{"compound": "half-Heusler ThRhSb", "method": "r2SCAN+rVV10, harmonic", "top of the phonon spectrum by r2SCAN [cm⁻¹]": 168, "most imaginary phonon (negative, or 0 if there is none) by r2SCAN [cm⁻¹]": 0, "lowest optical phonon at Γ (negative if imaginary) by r2SCAN [cm⁻¹]": 121, "mean frequency of Sb's vibrations by r2SCAN [cm⁻¹]": 129, "root-mean-square displacement of Sb along one axis at 298 K by r2SCAN with dispersion forces [Å]": 0.074}
{"compound": "half-Heusler ZrRhSb", "method": "r2SCAN+rVV10, harmonic", "top of the phonon spectrum by r2SCAN [cm⁻¹]": 250, "most imaginary phonon (negative, or 0 if there is none) by r2SCAN [cm⁻¹]": 0, "lowest optical phonon at Γ (negative if imaginary) by r2SCAN [cm⁻¹]": 187, "mean frequency of Sb's vibrations by r2SCAN [cm⁻¹]": 153, "root-mean-square displacement of Sb along one axis at 0 K by r2SCAN [Å]": 0.032, "mean force constant of Sb by r2SCAN [N/m]": 182}
{"compound": "yttrium palladium antimonide (YPdSb)", "space_group": "F-43m", "method": "r2SCAN+rVV10, harmonic", "top of the phonon spectrum by r2SCAN [cm⁻¹]": 191, "most imaginary phonon (negative, or 0 if there is none) by r2SCAN [cm⁻¹]": 0, "lowest optical phonon at Γ (negative if imaginary) by r2SCAN [cm⁻¹]": 146, "mean frequency of Sb's vibrations by r2SCAN [cm⁻¹]": 129, "root-mean-square displacement of Sb along one axis at 0 K by r2SCAN [Å]": 0.0345, "mean force constant of Sb by r2SCAN [N/m]": 128}